Within rev-vdW-DF2, CH3CH2CH2 adsorbed on N-terminated ε-TaN(10-11) is found to have a closest C(ads)–Ta(surf) contact of 2.31 angstrom, a closest H(ads)–Ta(surf) contact of 2.01 angstrom, an adsorbate C–C bond length of 1.53 angstrom and an internal C-H bond length of the adsorbate of 1.17 angstrom.